derived from HSE06, and from the study of self-trapping (r²SCAN, with the carrier's self-interaction removed), with any spin-orbit correction gives Ca4 O9 Ta2 (space group P-3c1) a calculated band gap (including any spin-orbit correction) minus the self-trapped hole level depth of 3.95 eV.
r²SCAN+rVV10 predicts that Mg3InN (space group Pm-3m) has a formation energy from the elements of -0.45 eV per atom.
r²SCAN+rVV10, averaged at 300 K gives Ca1 Ga4 O7 (space group C2/c) a direction-averaged hole mass of 2.87 mₑ.
vdW-DF-cx gives Pb1 Se2 (space group P63mc) a magnetization M of 0.00 Bohr magnetons per atom.